* amorphous InGaZnO₄ with a low mass density of 5.53 g cm⁻³, Ga atom (bonded to 4 O; 3.12 Å from the defect) at interstitial H (charge -1; as H on metal; nearest metals Ga at 1.6 Å, Zn at 1.7 Å, Ga at 3.1 Å, Ga at 3.1 Å and Ga at 3.1 Å): HSE06 on r2SCAN geometries (remark: such values missed their lab check; a learned potential made the glass; usually not the lowest form at this charge) ⁷¹Ga quadrupolar coupling constant C_Q -20.2 MHz